| Crystal | Space group | Functional | Volumetric mass density [g cm⁻³] | Mean nearest-neighbor separation [angstrom] | Cell parameter a [angstrom] | Unit-cell parameter b [angstrom] | Unit-cell edge length c [angstrom] | Mean nearest-neighbour (NN) distance of tellurium for a coordination number of 2 [angstrom] |
|---|---|---|---|---|---|---|---|---|
| ordered In0.5Ga0.5Te0.25S0.75 | No. 42 | r2SCAN | 4.777 | 2.548 | 6.232 | 11.50 | 11.50 | 2.629 |